First-principles data

DFT (r2SCAN) run on delafossite ScCuO2 (space group R-3m) finished: effective mass of electrons = 0.70 m0
r²SCAN+rVV10 run on BiAs₂InSe₂Te₄ (space group No. 6), under biaxial strain of -1.5% in the (001) plane finished: energy relative to the unstrained structure = 3.321 meV per atom, average in-plane stress (tensile positive) = -1.189 GPa
DFT (PBEsol) run on KNaZn3O4 (space group Cm) finished: enthalpy of formation = -1.5 eV/atom
DFT (PBEsol) run on Ta₅Nb₅Mn₂ (space group No. 47) finished: volume per atom = 16 Å^3/atom
DFT (PBEsol) run on Ba₂HfZrF₁₂ (space group No. 21) (remark: doubtful) finished: effective mass of electrons = 8.25 m0
OFR2 run on MnPt₇ (space group No. 166) finished: total magnetic moment per atom = 0.0 Bohr magnetons per atom
DFT (r2SCAN) run on SrPd₂SnP (space group No. 107) finished: volume per atom = 21 Å^3/atom
DFT (r2SCAN) run on ZrCd₂Sb (space group No. 119) finished: computed bandgap = 0.0 eV
MACE-MPA-0 (machine-learned potential) run on L12 HfPt₃ finished: VRH shear modulus G = 108.3 GPa, polycrystalline Young's modulus (Hill) = 284.3 GPa, second-order elastic constant C11 = 372.8 GPa, second-order elastic constant C12 = 193.2 GPa, second-order elastic constant C44 = 122.8 GPa, Poisson's ratio ν_H in the Hill approximation = 0.313
mBEEF run on Sc₂MnRh₃ (space group No. 164) finished: computed bandgap = 0.0 eV
DFT (r2SCAN) run on BaSbO₃ (space group No. 12), uniaxial strain ∥ [001]: +2.25%, transverse dimensions constant (remark: doubtful) finished: effective mass of electrons = 0.26 m0
hybrid DFT (HSE06) run on LaAu₅ (space group No. 216) finished: computed bandgap = 0.0 eV
DFT (r2SCAN) run on CaIr₂In₂ (space group No. 139), +3% strain applied along the [001] axis finished: average Poisson strain = -1.385 %
DFT (r2SCAN) run on In₇GaSb₅As₃ (space group No. 156) finished: enthalpy of formation = -0.2 eV/atom
TASK run on TiNi₂Si₆ (space group No. 164) finished: density of states within about 0.2 eV of the Fermi energy = 0.306 states/eV per atom
SevenNet-l3i5 (machine-learned potential) run on Ga₂Ti₂O₇ (space group No. 12) finished: volume per atom = 12 Å^3/atom
DFT (PBEsol) run on Ti10Zn8InGa (space group I4/mmm) (remark: without LO-TO splitting) finished: highest-frequency Γ mode without LO–TO splitting = 297 cm⁻¹
DFT (r2SCAN) run on Ca₂LaRuO₆ (space group No. 2) finished: volume per atom = 14 Å^3/atom
DFT (PBEsol) run on In2Ga2P3Sb (space group Cm), -1.5% biaxial strain in the (010) plane finished: energy relative to the unstrained structure = 4.488 meV per atom, average in-plane stress (tensile positive) = -1.911 GPa
DFT (r2SCAN) run on Ni₂AgPt₄ (space group No. 44) finished: theoretical density = 16.45 g/cm^3, average nearest-neighbor distance ⟨d_NN⟩ = 2.667 Å, length of lattice vector a = 2.739 Å, lattice constant b = 3.794 Å, c lattice constant = 19.54 Å, ⟨d_NN⟩ (Pt site, 12-fold coordination) = 2.735 Å
hybrid DFT (HSE06) run on Pb₃Ge₇ (space group No. 119), keeping the Sn₃Ge₇ lattice finished: computed bandgap = 0.0 eV
optPBE-vdW run on Sn₂Pb₆Se₆TeS (space group No. 44) (remark: doubtful: it includes the strain energy of another functional's geometry) finished: enthalpy of formation = -0.5 eV/atom
DFT-LDA run on Cd₆STe₅ (space group No. 156) finished: enthalpy of formation = -0.4 eV/atom
PET-OMat-S (machine-learned potential) run on FeCr2S4 (space group Fd-3m), -0.5% uniaxial strain along [001] finished: energy relative to the unstrained structure = 0.117 meV per atom, axial stress under uniaxial loading (tensile positive) = -0.394 GPa